Calculated properties

Calculations on CH3 substituting for S in freestanding monolayer 2H-MoS2 with r2SCAN+rVV10 (remark: the same atoms are lower as another defect; a lower bound, as the guest's own compounds aren't counted; not checked against measurements) yield an E_f(q=0) under Mo-rich conditions with graphite and H2 gas as the C and H references of 1.58 eV and an E_f(q=0) under S-rich conditions with graphite and H2 gas as the C and H references of 2.97 eV.
Calculations on Ta on W's site beside a vacancy of S in free-standing monolayer 2H-WS2 with rev-vdW-DF2 (remark: not checked against measurements) yield a formation energy when neutral (from bcc Ta, bcc W and α-S) of 2.49 eV.
Calculations on B-site W substitutional in a freestanding hexagonal BN sheet with rev-vdW-DF2 (remark: depends on the cell's size; not checked against measurements) yield a formation energy in the neutral charge state (chemical potentials from bcc W and α-B) of 7.97 eV.
Calculations on Cl_S in free-standing monolayer 1T-ZrS2 with HSE06 (remark: depends on the cell's size; a lower bound, as the guest's own compounds aren't counted; not checked against measurements) yield a neutral defect formation energy (Zr-rich, Cl from Cl2 gas) of -2.76 eV and a neutral defect formation energy (S-rich, Cl from Cl2 gas) of -0.12 eV.
Calculations on S adatom on free-standing phosphorene with rev-vdW-DF2 (remark: not checked against measurements) yield a neutral-defect formation energy with μ_S from α-S of 0.04 eV.
Calculations on N_S in free-standing monolayer 1T-SnS2 with HSE06 (remark: a lower bound, as the guest's own compounds aren't counted; not checked against measurements) yield a neutral defect formation energy (Sn-rich, N from N2 gas) of 2.32 eV and a neutral defect formation energy (S-rich, N from N2 gas) of 3.00 eV.
Calculations on a V_Mo+H_ad defect complex in freestanding 2H-MoSe2 (monolayer) with HSE06 (remark: not checked against measurements) yield a formation energy when neutral (from H2 gas and bcc Mo) of 6.24 eV.
With HSE06, we obtain for O on an outer site of S in free-standing monolayer TiS3 (remark: not checked against measurements) a neutral formation energy with elemental references O2 gas and α-sulfur of -1.11 eV.
Calculations on Fe substitutional at the Se site of freestanding single-layer 2H-WSe2 with HSE06 (remark: a hybrid suits the metal reservoir poorly; a lower bound, as the guest's own compounds aren't counted; not checked against measurements) yield an E^f(q = 0) at the W-rich limit, Fe chemical potential set by bulk bcc Fe of 2.53 eV and an E^f(q = 0) at the Se-rich limit, Fe chemical potential set by bulk bcc Fe of 3.51 eV.
With HSE06, we obtain for an adatom of F on free-standing monolayer GaSe (remark: the same atoms are lower as another defect; not checked against measurements) a zero-charge defect formation energy, F2 gas reservoir of -1.43 eV.
Calculations on Ga_Sn in free-standing monolayer 1T-SnSe2 with r2SCAN+rVV10 (remark: a lower bound, as the guest's own compounds aren't counted; not checked against measurements) yield an E_form (neutral, Sn-rich, solid Ga reservoir) of 0.88 eV and an E_form (neutral, Se-rich, solid Ga reservoir) of -0.24 eV.
Calculations on substitutional O on one Te site with an adjacent Te vacancy on the opposite side of free-standing monolayer 2H-MoTe2 with rev-vdW-DF2 (remark: a lower bound, as the guest's own compounds aren't counted; not checked against measurements) yield a neutral defect formation energy (Mo-rich, O from O2 gas) of -0.59 eV and a neutral defect formation energy (Te-rich, O from O2 gas) of -0.06 eV.
Calculations on As on S's site in free-standing monolayer GaS with HSE06 (remark: not checked against measurements) yield an E_form of the neutral defect relative to elemental solid As and α-S of 2.16 eV.
Calculations on W on Se's site in free-standing monolayer WSSe (Janus 2H) with r2SCAN+rVV10 (remark: not checked against measurements) yield a formation energy when neutral (from bcc W and solid Se) of 6.34 eV.
Calculations on Cl vacancy (V_Cl) in an unsupported BiOCl monolayer with r2SCAN+rVV10 (remark: not checked against measurements) yield a zero-charge defect formation energy, Cl2 gas reservoir of 3.73 eV.
Calculations on C replacing one S atom in isolated 1L puckered GeS with r2SCAN+rVV10 (remark: not checked against measurements) yield a formation energy when neutral (from graphite and α-S) of 3.99 eV.
Calculations on Te_S in free-standing monolayer 1T-HfS2 with rev-vdW-DF2 (remark: not checked against measurements) yield an E_form of the neutral defect relative to elemental solid Te and α-S of 1.29 eV.
With r2SCAN+rVV10, we obtain for Y_Se in free-standing monolayer 1T-PtSe2 (remark: depends on the cell's size; the same atoms are lower as another defect; a lower bound, as the guest's own compounds aren't counted; not checked against measurements) a formation enthalpy of the neutral defect, ΔHf(q = 0), Pt-rich, Y chemical potential set by hcp Y of -0.89 eV and a formation enthalpy of the neutral defect, ΔHf(q = 0), Se-rich, Y chemical potential set by hcp Y of -0.35 eV.
With HSE06, we obtain for Ru_Pt in free-standing monolayer 1T-PtS2 (remark: a hybrid suits the metal reservoir poorly; a lower bound, as the guest's own compounds aren't counted; not checked against measurements) a formation enthalpy of the neutral defect, ΔHf(q = 0), Pt-rich, Ru chemical potential set by hcp Ru of 0.94 eV and a formation enthalpy of the neutral defect, ΔHf(q = 0), S-rich, Ru chemical potential set by hcp Ru of -0.50 eV.
Calculations on substitutional O2 at the Se site in a freestanding InSe monolayer with HSE06 (remark: a lower bound, as the guest's own compounds aren't counted; not checked against measurements) yield a neutral defect formation energy (In-rich, O from O2 gas) of -3.61 eV and a neutral defect formation energy (Se-rich, O from O2 gas) of -2.32 eV.
Calculations on vanadium on W's site in free-standing monolayer 2H-WTe2 with HSE06 (remark: a hybrid suits the metal reservoir poorly; a lower bound, as the guest's own compounds aren't counted; not checked against measurements) yield an E^f(q = 0) at the W-rich limit, V chemical potential set by bulk bcc V of -0.59 eV and an E^f(q = 0) at the Te-rich limit, V chemical potential set by bulk bcc V of -0.98 eV.
Calculations on a vacancy of Pd in free-standing monolayer PdS2 (pentagonal) with HSE06 (remark: a hybrid suits the metal reservoir poorly; not checked against measurements) yield a formation energy for charge state q = 0, with μ_Pd from face-centered cubic Pd of 3.37 eV, an E_form of the neutral defect, S-rich of 2.08 eV and an E_form of the neutral defect, Pd-rich of 3.37 eV.
Calculations on the F adatom at the Se surface of suspended single-layer Janus 2H-MoSSe with HSE06 (remark: not checked against measurements) yield a zero-charge defect formation energy, F2 gas reservoir of -0.42 eV.